Calculated properties

eta-Cu₂OTi₄(100) slab; r2SCAN meta-GGA; γ_surf 2.20 J/m^2
Ru₃Ta(0001) slab (space group P6̄m2, No. 187); r2SCAN meta-GGA; γ_surf 2.56 J/m^2
TaCuAl (space group Amm2), (113) surface; r2SCAN meta-GGA; γ_surf 2.51 J/m^2
As₂HfNi₄(111) slab (space group P4₂/mnm, No. 136), spin-restricted; r2SCAN meta-GGA; γ_surf 1.58 J/m^2